DFT results

- wurtzite ZnO [P63mc], Bi on Zn's site, charge +2, spin 1/2, about C3v symmetry, nucleus: O with 3 Zn at 2.05 to 2.08 Å and 1 Bi at 2.10 Å, with the most spin, mean of 3 alike: DD-PBE0 on HSE06 geometries isotropic part of the ¹⁷O hyperfine tensor -62.5 MHz, A<sub>dip</sub>(¹⁷O) (A∥ = A<sub>iso</sub> + 2A_dip) -33.8 MHz, ¹⁷O NQCC -4.31 MHz, integrated spin magnetization in the atom's Voronoi volume 0.192 electrons
- rutile GeO2 [P42/mnm], Rh on Ge's site, charge 0, spin 1/2, about D2h symmetry, nucleus: O with 2 Ge at 1.88 Å and 1 Rh at 1.93 Å, 1.93 Å from the atom with the most spin, mean of 2 alike: HSE06 isotropic part of the ¹⁷O hyperfine tensor -7.31 MHz, A<sub>dip</sub>(¹⁷O) (A∥ = A<sub>iso</sub> + 2A_dip) -15.5 MHz, ¹⁷O NQCC 6.81 MHz, η 0.31, integrated spin magnetization in the atom's Voronoi volume 0.087 electrons, local s-channel spin population (PAW-sphere projection) 0.001 electrons
- m-hafnium oxide, Zr<sub>Hf</sub>-Sr<sub>Hf</sub> complex, charge -1, spin 1/2, about C1 symmetry, nucleus: O with 1 O at 2.09 Å and 4 Hf at 2.18 to 2.42 Å, 2.09 Å from the atom with the most spin: r2SCAN on HSE06 geometries (remark: in a test radical the isotropic part was over 25% off the all-electron value) isotropic part of the ¹⁷O hyperfine tensor -97.9 MHz, A<sub>dip</sub>(¹⁷O) (A∥ = A<sub>iso</sub> + 2A_dip) -64.7 MHz
- monoclinic gallium oxide, Mg<sub>Ga</sub>-F<sub>O</sub> complex, charge +1, spin 1/2, on the O site with 3 Ga at a mean 1.91 Å and the Ga site with 6 O at a mean 2.00 Å, about C1 symmetry, nucleus: O with 2 Ga at 1.92 to 2.11 Å and 1 Mg at 2.13 Å, with the most spin: r2SCAN on HSE06 geometries (remark: in a test radical the isotropic part was over 25% off the all-electron value) isotropic part of the ¹⁷O hyperfine tensor -91.2 MHz, A<sub>dip</sub>(¹⁷O) (A∥ = A<sub>iso</sub> + 2A_dip) -110 MHz
- alpha-Al2O3 [R-3c], Nb on Al's site, charge -1, spin 3/2, about C3 symmetry, nucleus: O with 4 Al at 1.85 to 2.00 Å, 3.23 Å from the atom with the most spin, mean of 3 alike: r2SCAN on HSE06 geometries (remark: in a test radical the isotropic part was over 25% off the all-electron value) isotropic part of the ¹⁷O hyperfine tensor -1.50 MHz, A<sub>dip</sub>(¹⁷O) (A∥ = A<sub>iso</sub> + 2A_dip) -0.52 MHz
- HZO [Pc], Co<sub>Hf</sub> defect, polar orthorhombic phase, Hf and Zr in alternate (001) planes, charge -3, spin 1, about C1 symmetry, nucleus: O with 1 Hf at 1.98 Å, 1 Zr at 2.04 Å and 1 Co at 2.09 Å, 2.09 Å from the atom with the most spin: PBEsol on HSE06 geometries isotropic part of the ¹⁷O hyperfine tensor -14.0 MHz, A<sub>dip</sub>(¹⁷O) (A∥ = A<sub>iso</sub> + 2A_dip) -2.62 MHz, ¹⁷O NQCC -2.01 MHz, integrated spin magnetization in the atom's Voronoi volume 0.024 electrons
- alpha-quartz silica [P3<sub>2</sub>21], Zr<sub>Si</sub>-S<sub>O</sub> complex, charge +1, spin 1/2, about C1 symmetry, nucleus: O with 1 Si at 1.61 Å and 1 Zr at 1.90 Å, 2.91 Å from the atom with the most spin: DD-PBE0 on HSE06 geometries isotropic part of the ¹⁷O hyperfine tensor -4.57 MHz, A<sub>dip</sub>(¹⁷O) (A∥ = A<sub>iso</sub> + 2A_dip) -2.53 MHz, ¹⁷O NQCC -2.90 MHz, integrated spin magnetization in the atom's Voronoi volume 0.015 electrons
- MgO [Fm-3m], F on O's site next to Ga on Mg's site, charge +1, spin 1/2, about C4v symmetry, nucleus: O with 1 Ga at 1.94 Å and 5 Mg at 2.15 Å, 1.94 Å from the atom with the most spin: HSE06 (remark: this charge is never the stable one) isotropic part of the ¹⁷O hyperfine tensor -29.4 MHz, A<sub>dip</sub>(¹⁷O) (A∥ = A<sub>iso</sub> + 2A_dip) -3.77 MHz, ¹⁷O NQCC -2.55 MHz, η 0.00, integrated spin magnetization in the atom's Voronoi volume 0.021 electrons, local s-channel spin population (PAW-sphere projection) 0.003 electrons
- m-zirconia, Hf<sub>Zr</sub>-Ga<sub>Zr</sub> complex, charge 0, spin 1/2, about C1 symmetry, nucleus: O with 3 Zr at 2.03 to 2.18 Å, 2.93 Å from the atom with the most spin: r2SCAN on HSE06 geometries (remark: a lower, rearranged state exists; in a test radical the isotropic part was over 25% off the all-electron value) isotropic part of the ¹⁷O hyperfine tensor -5.79 MHz, A<sub>dip</sub>(¹⁷O) (A∥ = A<sub>iso</sub> + 2A_dip) -5.85 MHz
- rutile titanium dioxide [P4<sub>2</sub>/mnm], Re<sub>Ti</sub> defect, charge 0, spin 3/2, about D2h symmetry, nucleus: O with 3 Ti at 1.92 to 2.00 Å, 4.62 Å from the atom with the most spin, mean of 4 alike: r2SCAN on HSE06 geometries (remark: in a test radical the isotropic part was over 25% off the all-electron value) isotropic part of the ¹⁷O hyperfine tensor -0.18 MHz, A<sub>dip</sub>(¹⁷O) (A∥ = A<sub>iso</sub> + 2A_dip) -0.17 MHz
- bixbyite yttrium oxide, Ge<sub>Y</sub>-Ca<sub>Y</sub> complex, charge +1, spin 1/2, on the Y site with 6 O at a mean 2.28 Å and the Y site with 6 O at a mean 2.28 Å, about C1 symmetry, nucleus: O with 4 Y at 2.20 to 2.36 Å, 2.75 Å from the atom with the most spin: HSE06 isotropic part of the ¹⁷O hyperfine tensor -13.3 MHz, A<sub>dip</sub>(¹⁷O) (A∥ = A<sub>iso</sub> + 2A_dip) -10.7 MHz, ¹⁷O NQCC 0.93 MHz, η 0.62, integrated spin magnetization in the atom's Voronoi volume 0.060 electrons, local s-channel spin population (PAW-sphere projection) 0.002 electrons
- hafnon (hafnium silicate), V<sub>Hf</sub>-P<sub>Si</sub> complex, charge 0, spin 1/2, about C1 symmetry, nucleus: O with 1 Si at 1.63 Å and 2 Hf at 2.10 to 2.33 Å, 2.76 Å from the atom with the most spin: PBEsol on HSE06 geometries (remark: this charge is never the stable one) isotropic part of the ¹⁷O hyperfine tensor -4.46 MHz, A<sub>dip</sub>(¹⁷O) (A∥ = A<sub>iso</sub> + 2A_dip) -8.28 MHz, integrated spin magnetization in the atom's Voronoi volume 0.050 electrons
- tetragonal strontium titanate [I4/mcm], Rh<sub>Ti</sub> defect, charge 0, spin 1/2, about C1 symmetry, nucleus: O with 1 Ti at 1.95 Å, 1 Rh at 1.96 Å and 3 Sr at 2.68 to 2.76 Å, 1.96 Å from the atom with the most spin, mean of 2 alike: HSE06 (remark: some of the distortion may be the host's own) isotropic part of the ¹⁷O hyperfine tensor -3.83 MHz, A<sub>dip</sub>(¹⁷O) (A∥ = A<sub>iso</sub> + 2A_dip) -10.8 MHz, ¹⁷O NQCC -4.94 MHz, η 0.37, integrated spin magnetization in the atom's Voronoi volume 0.063 electrons, local s-channel spin population (PAW-sphere projection) 0.001 electrons